Ge(100)-(2×1), with one H on each dimer atom, Zn atom (in C2H5Zn; bonded to C, and to Ge of the surface) of the adsorbed product of the step Ge-H* + ZnEt2 → Ge-ZnEt* + C2H6, coverage 0.78 per nm² | r²SCAN+rVV10 (remark: the product may have lower forms) | bonded Zn–C distance 1.94 Å | d(Zn–Ge_surf) 2.36 Å | z − z(top heavy atom of the adsorbate-free surface) 2.1 Å
α-cristobalite SiO2(101) surface with 2.4 OSi(CH3)3 and 2.4 OH groups per nm², Zn atom (in a molecule with no bond to the surface; bonded to 2 C) of intact adsorbed ZnEt2, at a coverage of 0.61/nm² | r²SCAN+rVV10 (remark: one of several forms of this termination) | bonded Zn–C distance 1.95 Å | z − z(top heavy atom of the adsorbate-free surface) -1.0 Å
O-terminated TiN(111) (1 ML of O on the sites of the next N layer, with H on one third of the O atoms), Zn atom (in C2H5Zn; bonded to C, and to 3 O of the surface) of the adsorbed product of the step O-H* + ZnEt2 → O-ZnEt* + C2H6, at a coverage of 1.08/nm² | r²SCAN+rVV10 (remark: an idealized termination; the product may have lower forms) | bonded Zn–C distance 1.93 Å | shortest Zn–O_surf bond distance 1.96 Å | d_max(Zn–O_surf) 2.27 Å | z − z(top heavy atom of the adsorbate-free surface) 1.3 Å